{"formula": "Eu3Cu2Zn2P4", "sg": "P-3m1", "case": "Sb substituting for P (4-fold site), 1 in 12", "xc": "r²SCAN", "density of states within about 0.4 eV of the Fermi level [states/eV per atom]": 1.444, "spin polarisation near the Fermi level [%]": 97.88, "net spin moment of the cell [μB]": 63, "largest spin moment on one atom [μB]": 6.861}
{"formula": "Ti3AlC", "sg": "Pm-3m", "case": "Ge dopant on a Ti site (Ge_Ti), 1 out of 24", "xc": "AM05", "density of states within about 0.4 eV of the Fermi level [states/eV per atom]": 0.697}
{"formula": "Ni3AuIn2", "sg": "P-6m2", "xc": "LDA", "density of states within about 0.4 eV of the Fermi level [states/eV per atom]": 0.743}
{"formula": "W2TiMoTe8", "sg": "Pmm2", "case": "neutral Te vacancy (V_Te) (next to 2 Mo and 1 W), 24-atom simulation cell", "xc": "r²SCAN", "density of states within about 0.4 eV of the Fermi level [states/eV per atom]": 0.467}
{"formula": "TiNb4TaC6", "sg": "P1", "case": "S substituting for C (next to 3 Nb, 1 Ta and 2 Ti), 1 in 18", "xc": "HSE06", "density of states within about 0.4 eV of the Fermi level [states/eV per atom]": 0.263}
{"formula": "Zr4PtIn3", "sg": "P4/mmm", "xc": "HSE06", "density of states within about 0.4 eV of the Fermi level [states/eV per atom]": 0.559}
{"formula": "Ca2Ni2Zn", "sg": "Immm", "case": "neutral Ni vacancy (V_Ni), 40-atom simulation cell", "xc": "HISS", "density of states within about 0.4 eV of the Fermi level [states/eV per atom]": 0.355}
{"formula": "Y3Zr3TaN8", "sg": "R-3m", "case": "Pb dopant on a Zr site (Pb_Zr), 1 out of 12", "xc": "GGA-PBEsol", "density of states within about 0.4 eV of the Fermi level [states/eV per atom]": 0.182}
{"formula": "NiBiTe", "sg": "Pmn21", "xc": "GGA-PBEsol", "density of states within about 0.4 eV of the Fermi level [states/eV per atom]": 0.524}
{"formula": "Sc4Ni4GaSi3", "sg": "P2/m", "xc": "MS-B86bl", "density of states within about 0.4 eV of the Fermi level [states/eV per atom]": 0.654}
{"formula": "CoPdSi", "sg": "P4/nmm", "case": "Al dopant on a Si site (Al_Si), 1 out of 8", "xc": "r²SCAN", "density of states within about 0.4 eV of the Fermi level [states/eV per atom]": 0.628, "spin polarisation near the Fermi level [%]": -61.83, "net spin moment of the cell [μB]": 6.284, "largest spin moment on one atom [μB]": 1.184}
{"formula": "Sc4FeAl3", "sg": "P4/mmm", "xc": "GGA-PBEsol", "density of states within about 0.4 eV of the Fermi level [states/eV per atom]": 0.478}
{"formula": "PtGaSi", "sg": "F-43m", "case": "Sb substituting for Si, 1 in 8", "xc": "r²SCAN", "density of states within about 0.4 eV of the Fermi level [states/eV per atom]": 0.280}
{"formula": "Ti2FeIr", "sg": "Fm-3m", "case": "neutral Ir vacancy (V_Ir), 32-atom simulation cell", "xc": "r²SCAN", "remark": "doubtful", "density of states within about 0.4 eV of the Fermi level [states/eV per atom]": 0.534, "spin polarisation near the Fermi level [%]": 33.08, "net spin moment of the cell [μB]": 4.25, "largest spin moment on one atom [μB]": 2.005}
{"formula": "Au2Zn3Sn2", "sg": "P63/mmc", "case": "In dopant on a Sn site (In_Sn), 1 out of 12", "xc": "GGA-PBEsol", "density of states within about 0.4 eV of the Fermi level [states/eV per atom]": 0.313}
{"formula": "Ti17Sn", "sg": "P6/mmm", "case": "dopants close together", "xc": "r²SCAN", "density of states within about 0.4 eV of the Fermi level [states/eV per atom]": 1.008, "interaction energy of the pair (negative for attraction) [eV]": 0.682}